DFT results

Compound	System	Method	Length of the newly formed Pt–Cl bond in the first product [Å]	Mayer bond order between the newly bonded Pt and Cl atoms in the first product	Hirshfeld atomic charge of platinum in product 1 [e]	Distance between the newly bonded Al and O atoms in the second product [Å]	Al-O Mayer BO (bond formed, product 2)	Hirshfeld partial charge q(Al) in the second product [e]
gas-phase ligand exchange Pt(acac)2 + Al(CH3)2Cl → Pt(acac)Cl + Al(acac)(CH3)2	acac: acetylacetonate	ωB97X-D3(BJ)	2.22	0.96	0.23	1.85	1.34	0.50